First-principles data

At the TASK on r²SCAN+rVV10 geometries level, Cd_In-substituted γ-InSe (R3m) at an Cd fraction of 6.25% on the In site, 1.1×10²¹ cm⁻³ (bulk layered crystal, periodic neutral dopants, site beside 3 Se and 1 In (lower half of its layer, along z), undoped r2SCAN+rVV10 lattice, site symmetry 3m, no SOC) (remark: not checked against measurements; another form is close in energy, and other methods may prefer it) shows a proportion of the CBM wavefunction residing on Cd of 0.8 % and a CB edge exchange splitting (minority spin minus majority spin) of 0.007 eV.